[r²SCAN+rVV10] pyridine adsorbed on bare θ-TaN(0001), ending in Ta, molecular adsorption, coverage 1.12 nm⁻² (remark: the surface is metastable, as it has a lower form): closest bonding distance of adsorbate C to surface Ta = 2.37 Å, closest bonding distance of adsorbate N to surface Ta = 2.12 Å, largest change in C-C bond length on adsorption = 0.158 Å, maximum change in C–N bond length upon adsorption = 0.153 Å